Computed values

When CrMg2BaH8 (space group No. 164) is calculated with hybrid DFT (HSE06), the calculated min. direct gap is 1.48 eV. When CH5B9Br5Cs (space group No. 129) is calculated with hybrid DFT (HSE06), the calculated min. direct gap is 4.64 eV and the calculated E_gap with SO coupling is 4.50 eV. We ran DFT (r2SCAN) on Ac(OH)2Br (space group P21/m) and found that its calculated min. direct gap is 5.17 eV and its calculated E_gap with SO coupling is 5.01 eV. We ran hybrid DFT (HSE06) on RbFrTeF6 (space group No. 143) and found that its calculated min. direct gap is 6.22 eV, its calculated E_gap with SO coupling is 5.90 eV and its calculated lowest direct bandgap including spin-orbit interaction is 6.07 eV. When Cs(H3PO4)(H2PO4) (space group P21/c) is calculated with hybrid DFT (HSE06), the calculated min. direct gap is 7.47 eV and the calculated E_gap with SO coupling is 7.45 eV. When VTl2Se2F (space group No. 11) is calculated with hybrid DFT (HSE06), the calculated min. direct gap is 1.35 eV and the calculated E_gap with SO coupling is 1.21 eV. We ran hybrid DFT (HSE06) on C3H9Br2N (space group No. 14) and found that its calculated min. direct gap is 5.72 eV and its calculated E_gap with SO coupling is 5.63 eV. We ran hybrid DFT (HSE06) on Gd3NbO4S3 (space group Pna21) and found that its calculated min. direct gap is 3.41 eV. We ran r²SCAN+rVV10 on C16H16O3 (space group No. 2) and found that its calculated min. direct gap is 3.63 eV. When NdPrO2S (space group No. 156) is calculated with DFT (r2SCAN) (remark: 4f levels left out), the calculated min. direct gap is 3.87 eV. When HgMg3Te4 (space group No. 215) is calculated with GW (G₀W₀@r²SCAN), the calculated min. direct gap is 2.49 eV, the VBM quasiparticle weight Z is 0.77, the renormalisation factor Z at the conduction-band minimum is 0.79, the calculated E_gap with SO coupling is 2.24 eV and the calculated lowest direct bandgap including spin-orbit interaction is 2.24 eV. We ran hybrid DFT (HSE06) on C11H18EuI2N4O3 (space group No. 2) and found that its calculated min. direct gap is 0.61 eV and its calculated E_gap with SO coupling is 0.61 eV. We ran hybrid DFT (HSE06) on RbCu2(CN)3·H2O (space group No. 14) and found that its calculated min. direct gap is 3.76 eV and its calculated E_gap with SO coupling is 3.67 eV. We ran hybrid DFT (HSE06) on ZnPuF5 (space group C2/c) and found that its calculated min. direct gap is 3.89 eV. We ran hybrid DFT (HSE06) on Mn3Cu2O8 (space group No. 12) and found that its calculated min. direct gap is 2.68 eV. When In2MgS4 (space group No. 91) is calculated with hybrid DFT (HSE06), the calculated min. direct gap is 2.17 eV and the calculated E_gap with SO coupling is 2.05 eV.